Formula, Symmetry, Case, Method, Remark, Result
scandium trialuminide, Pm-3m, "Na substituting for Sc, rich limits set by the pure elements or spontaneous vacancies, ignoring other compounds", RPBE on r2SCAN geometries, not checked against measurements, "solution energy (Al-rich, Na from bulk Na) 0.72 eV; solution energy (Sc-rich, Na from bulk Na) 2.47 eV"
TiTaN2, I41/amd, "Co migration by the vacancy mechanism, an ordered alloy, on N's site, paired with a vacancy of N", RPBE on r2SCAN geometries, not checked against measurements; activation energies built on it missed their lab check, migration barrier (in all three dimensions) 2.23 eV; top of the highest hop in which the guest moves (above the lowest guest-vacancy pair) 1.88 eV
a-In–Ga–Zn–O with cation ratio In:Ga:Zn = 1:2:1, -, "Ga atom (bonded to 4 O at 1.83 to 1.88 Å) (the higher in coupling of 2 such), defect-free, quenched sample 4", LAK on r2SCAN geometries, such values missed their lab check; a learned potential made the glass, quadrupole coupling C_Q of ⁷¹Ga 14.7 MHz
a-TiO2 with a surface OH coverage of 4.1 per nm², -, "reaction O-H* + Ti(NMe2)4 → O-Ti(NMe2)3* + HNMe2 (Ti(NMe2)4 = tetrakis(dimethylamido)titanium) at a full inhibitor layer of butanethiol (bound by BuSH + OH* → C4H9S* + H2O; 2.7 per nm²), 1.46 nm² cell", rev-vdW-DF2//r2SCAN+rVV10, "not checked against measurements; a surface atom is drawn up, over an unknown barrier; one patch of a glass that a learned potential made; the separated products may be too high", reaction energy (from the separated reactants to the separated products) -0.64 eV
m-hafnium oxide, -, "Ir(Hf), net spin 0 μB at charge +1 and 1 μB at charge 0", DD-r2SCAN, the spin is unsure; a lower electronic state was found; the host also self-traps holes; such values missed their lab check, vertical emission energy if radiative (hole capture at charge 0) 0.46 eV; vertical photoionization energy (hole release from charge +1) 3.43 eV
amorphous In2O3, -, O atom (of those within 4 Å) whose 1s level changes most at an O vacancy (charge +2), r2SCAN with a full core hole, such values missed their lab check; a learned potential made the glass; some sites aren't minima in HSE06; some sites include a lasting rearrangement of the glass, "shift of the onset of the O K-edge absorption (relative to the same atom without the defect, mean over 16 sites) -0.18 eV; shift of the onset of the O K-edge absorption (relative to the same atom without the defect, lowest of 16 sites) -0.58 eV; shift of the onset of the O K-edge absorption (relative to the same atom without the defect, highest of 16 sites) 0.14 eV; scatter (1σ) of the shift of the onset of the O K-edge absorption (over 16 sites) 0.24 eV; shift of the onset of the O K-edge absorption (relative to the same atom without the defect, mean over the 9 sites where it's bonded to 3 In) -0.22 eV; shift of the onset of the O K-edge absorption (relative to the same atom without the defect, mean over the 7 sites where it's bonded to 4 In) -0.13 eV"
a-In–Ga–Zn–O with cation ratio In:Ga:Zn = 4:1:1, -, "O atom (bonded to 3 In and 1 Zn at 2.09 to 2.40 Å), defect-free, quenched sample 2", HSE06 on r2SCAN geometries, such values missed their lab check; a learned potential made the glass, quadrupole coupling C_Q of ¹⁷O 3.35 MHz
corundum-type gallium oxide, -, N(i), r2SCAN with HSE06 band edges, a lower state may be missing; a further charge may be stable, highest stable charge 5 e; lowest stable charge -1 e
"initially bare Ru(0001), after adsorbing 4.0 S per nm²", -, 0.76 nm² cell, r2SCAN+rVV10, this method missed its lab check on level shifts, work function 5.17 eV; change in work function from the unmodified surface 0.09 eV
the gas-phase reaction SnEt4 + NH3 → SnEt3(NH2) + C2H6, -, -, transition-state theory on ωB97M(2)//PBE0-D3(BJ), not checked against measurements; the barrier from the reactants' complex may be much higher, log10 of the rate per molecule in s⁻¹ under 100 Pa of the co-reactant (200 °C) -16.9; log10 of the rate per molecule in s⁻¹ under 100 Pa of the co-reactant (300 °C) -13.4; log10 of the rate per molecule in s⁻¹ under 100 Pa of the co-reactant (400 °C) -10.9
isolated neutral Li–Zn atom pair, -, lowest electronic state found, scalar-relativistic r2SCAN, -, energy of the next electron configuration found above the lowest (0.15 Å apart) 0.92 eV; energy of the next electron configuration found above the lowest (0.2 Å apart) 0.58 eV; energy of the next electron configuration found above the lowest (0.25 Å apart) 0.42 eV; energy of the next electron configuration found above the lowest (0.3 Å apart) 0.38 eV; energy of the next electron configuration found above the lowest (0.35 Å apart) 0.38 eV; energy of the next electron configuration found above the lowest (0.4 Å apart) 0.37 eV
"clean (010) face of orthorhombic NiSi (Pnma, shortest axis b)", -, "C atom (in C3NiO3; bonded to O and Ni, and to Ni of the surface) of reacted Ni(CO)4 (split into C3NiO3 (on Ni and Si) and CO (on Ni)), coverage 0.89 per nm²", r2SCAN+rVV10, "the thin slab distorts; the surface is metastable, as it has a lower form; other products may be lower", bond length C-O 1.15 Å; bond length C-Ni 2.03 Å; bond length C-Ni (to the surface) 1.86 Å; height above the adsorbate-free surface's top heavy atom 2.1 Å
MoOCl2 adsorbed on the Si-terminated (112) surface of tetragonal MoSi2, -, -, rev-vdW-DF2, "this method missed its lab check on binding energies; some starts fell apart, so it may be short-lived", harmonic free energy of adsorption at 10 Pa (200 °C) -2.58 eV; harmonic free energy of adsorption at 10 Pa (300 °C) -2.28 eV; harmonic free energy of adsorption at 10 Pa (400 °C) -1.98 eV
a-Al3Ir, -, melt-quenched, DFT-PBEsol, a learned potential made the glass, density 7.15 g/cm³; volume change from the P63/mmc crystal with as many atoms (uncertain by 0.5 points or more) 4.1 %
the gas-phase dissociative ionization e⁻ + InMe2(iPr) → InMe2⁺ + iPr + 2 e⁻, -, -, PBE0-D3(BJ)//ωB97X-D3(BJ), not checked against measurements, thermochemical threshold energy at 0 K 7.94 eV
antipolar orthorhombic Pbca HfO2 with cation fractions of 12.5% gadolinium and 12.5% niobium, -, "stress-free, one quasi-random Hf24Gd4Nb4O64 cell", HSE06 on r2SCAN+rVV10 geometries, not checked against measurements; 4f levels left out, highest filled level relative to the polar Pca21 phase's (aligned at the anions) 0.00 eV; lowest empty level relative to the polar Pca21 phase's (aligned at the anions) -0.18 eV